Computed values

According to GGA-PBEsol, HfZr4CN4 in Imm2 has a lattice parameter a of 3.230 Å, a length of lattice vector b of 4.563 Å, a c lattice constant of 16.16 Å, a theoretical density of 8.528 g/cm^3 and a ⟨d$_{NN}$⟩ of 2.266 Å.
At the GGA-PBE level, quartz-type GeO$_2$ shows an effective mass of electrons of 0.42 mₑ.
At the r²SCAN level, Ac$_2$ZnGe in Fm$\bar{3}$m shows a DOS within ~0.2 eV of E$_F$ of 0.766 states/eV per atom, an average electron speed at the Fermi level of 4.128 10⁵ m/s, a Hill-averaged shear modulus G$_H$ of 22.35 GPa, an isotropic Young's modulus in the Voigt–Reuss–Hill (VRH) scheme of 58.30 GPa, a c$_{11}$ of 73.13 GPa and a c$_{12}$ of 37.81 GPa.
At the PBEsol+D3(BJ) level, Ga3PAsSb in P3m1 shows a heat of formation of -0.18 eV per atom.